When the band of the antisymmetric N-H stretch of weakly hydrogen-bonded NH2 bonded to Si (one mode per cell) at the reacting site before the step N-H* + SiMe3(NMe2) → N-SiMe3* + HNMe2 on NH2-functionalized (101) face of α-cristobalite SiO2 (4.9 groups/nm²) (1.6 nm² cell) is calculated with GGA-PBEsol (remark: one of several forms of this termination), the d_avg of the bonds involved in the stretching mode is 1.021 Å.

When the reaction Ru(EtCp)(dmpd)* → Ru(CH3C(CH)CHC(CH2)CH3)(EtCp)* + H* on Ru(0001) precovered with 5.0 O per nm² (1.59 nm² cell, dmpd: 2,4-dimethylpentadienyl) is calculated with harmonic transition-state theory on optB88-vdW//rev-vdW-DF2 (remark: the same calculation in rev-vdW-DF2 missed its lab check on clean surfaces' barriers; may be too fast, as any rise to the separated fragments isn't counted), the log10(k_f/s⁻¹) at 200 °C is 5.9, the log10(k_f/s⁻¹) at 300 °C is 7.1 and the log10(k_f/s⁻¹) at 400 °C is 8.0.

When a free-standing (101) film of 8 cation layers cut from polar orthorhombic (Pca21) HfO2 (polar axis c, with 1 × (O²⁻ added on the positive face and O²⁻ taken off on the negative face) per 36 Å² cell) is calculated with one-shot HSE06 on r²SCAN+rVV10 orbitals and geometries (remark: not checked against measurements; the k-mesh can miss a band edge), the electron affinity χ of the positively poled surface, referenced to the bulk conduction band minimum is 1.38 eV and the electron affinity from the bulk CBM at the negative polar surface is 0.06 eV.

When an In atom (with a share of the trapped electrons; neighbours O at 2.09, 2.18, 2.26 and 2.38 Å; nearest metal In at 2.84 Å; 1.64 Å from the defect) at an O vacancy holding one H (charge -1; as H on metal; the missing O was bonded to 3 In; nearest metals In at 1.6 Å, In at 1.9 Å, In at 2.1 Å, Zn at 3.0 Å and Zn at 3.3 Å) in low-density amorphous structure of InGaZnO4 at 4.75 grams per cubic centimetre is calculated with r²SCAN (remark: not checked against measurements; a learned potential made the glass; it may ionize in a larger cell; metals trap two of the electrons, and in HSE06 such forms are almost never as stable as charge +1; without the cell's charged background, about 0.2 eV higher per unit of positive charge; with the core hole its sign may differ), the initial-state In 1s binding energy relative to the average for indium in the defect-free film is -0.37 eV and the initial-state In 1s core-level shift (CLS) from the same atom's binding energy in the pristine structure is 0.03 eV.